DFT results

H4Na2NiO10Se2 (space group P-1, no. 2), Te_Se, 1/4 substitution by HSE06 => lattice parameter a 5.574 Å, unit cell dimension b 6.031 Å, c 7.318 Å, average distance from the dopant site to its 4 nearest neighbors 1.812 Å, change in average atomic volume 2.280 %
Hf6CN5 (space group Cmmm) by PBEsol (remark: without LO-TO splitting) => highest optical phonon frequency at Γ 608 cm⁻¹
Al3CuPd2(110) slab (space group P4/mmm, no. 123), 8.6 Å thin film by PBEsol => average DOS within approximately ±0.2 eV of the Fermi level 0.320 states/eV per atom
rutile O2Sn by r²SCAN => lattice parameter a 4.766 Å, c 3.208 Å [expt.: a = 4.7, c = 3.2 Å (rutile)]
ordered Cd0.75Zn0.25S0.25Te0.25Se0.5 (space group Amm2, no. 38) by Stillinger-Weber (force field) => volume 27.0 A^3/atom
C2GeSZr4 (space group P-6m2, no. 187) by r2SCAN+D3(BJ) (remark: doubtful: it includes the strain energy of another functional's geometry) => formation enthalpy -1.30 eV per atom
IrRhGe4 (space group I41/amd), (110) surface, 8.3 Å film by HSE06 (remark: doubtful: it includes the strain energy of another functional's geometry) => surface energy per unit area 1.15 J m⁻²
As3B5PSb (space group R3m, no. 160), neutral Vac_B (next to 1 As and 3 Sb), 40 atoms/cell by r²SCAN => average nearest-neighbor outward relaxation at the defect site -0.045 Å, maximum host-atom displacement 0.070 Å
Al3Ir(0001) slab (space group P63/mmc, no. 194), 3.9 Å thin film by r2SCAN+rVV10 (remark: doubtful: it includes the strain energy of another functional's geometry) => surface energy per unit area 1.95 J m⁻²
CaMg8Pt4Sr2Y (space group Cm, no. 8) by r²SCAN => volume 23.4 A^3/atom
AgAlY (space group P31m, no. 157), Pb_Ag (next to 6 Al and 3 Y), 1/9 substitution by r2SCAN+rVV10 => average DOS within approximately ±0.4 eV of the Fermi level 0.439 states/eV per atom
Cu5NiPt4, (100)-oriented slab, thickness ≈ 13 Å, indices referred to the ordered cell by BLYP => average DOS within approximately ±0.2 eV of the Fermi level 0.814 states/eV per atom, spin polarisation in the vicinity of the Fermi level -20.85 %, maximum spin magnetic moment on a single atom 0.592 μ_B